First-principles data

KMgBe3F9 (R3) by r2SCAN meta-GGA -> largest e33 over all crystal orientations 0.10 C m⁻², maximum longitudinal piezoelectric strain coefficient 2.1 pC/N, g33,max 58.3 mV m/N, maximum shear piezoelectric coefficient 3.6 pC/N, hydrostatic piezoelectric charge coefficient 0.7 pC/N, maximum thickness-extensional electromechanical coupling k_t² 0.5 %
Fe5F14 (No. 2) by r²SCAN+U -> V/N 12.6 Å3/atom
MgAlCrO4 (No. 115) by r²SCANh -> largest atom-resolved magnetic moment 2.43 μ_B, μ_0M_s 0.00 T, energy of the lowest non-ferromagnetic order relative to the ferromagnetic state -33 meV per magnetic atom
Ba3ZrTe5 (P63/mcm) by GGA-PBE -> volumetric mass density 6.05 g/cc, energy above the lowest-energy combination of other phases 62 meV/atom, cohesive energy of the solid 4.11 eV/atom, electronic DOS g(EF) 0.32 per eV per atom
NaMn2CrO6 (No. 176) by r²SCAN+rVV10 (remark: the magnetic order is undecided) -> magnetic moment 0.00 Bohr magnetons per atom
Hf4H7 (P-43m) by r2SCAN meta-GGA -> volumetric mass density 11.63 g/cc, energy above the lowest-energy combination of other phases 3 meV/atom, cohesive energy of the solid 4.32 eV/atom, electronic DOS g(EF) 0.28 per eV per atom
NbBS (P-6m2) by r²SCAN+rVV10 -> magnetic moment 0.00 Bohr magnetons per atom
Cr3TeCl7 (No. 156) by r²SCAN+rVV10 -> volumetric mass density 3.41 g/cc, cohesive energy of the solid 3.49 eV/atom